Computed values

compound	symmetry	system	method	result
Ti3SiC2 (titanium carbosilicide)	#194	chromium diffusion by exchange with a vacancy, on Si's site, paired with a vacancy of Si	DFT-r2SCAN	net Bader charge of the Cr atom in the transition state -0.24 e; local magnetic moment on Cr in the transition state 3.18 μ_B; transition-state relaxation volume 3.9 Å3; closest Cr-Ti contact in the saddle-point configuration 2.45 Å; closest Cr-Si contact in the saddle-point configuration 2.50 Å
intermetallic IrAl	#221	chromium diffusion by exchange with a vacancy, on Al's site, paired with a vacancy of Al	DFT-r2SCAN	net Bader charge of the Cr atom in the transition state 0.96 e; local magnetic moment on Cr in the transition state 3.15 μ_B; transition-state relaxation volume 2.6 Å3; closest Cr-Ir contact in the saddle-point configuration 2.38 Å
TiSi2	Fddd	interstitial Cr	DFT-r2SCAN	Bader charge on Cr -0.34 e; atomic magnetic moment of chromium 0 μ_B; relaxation volume ΔV_rel 16.6 Å3; closest Cr-Si contact 2.10 Å; closest Cr-Ti contact 2.46 Å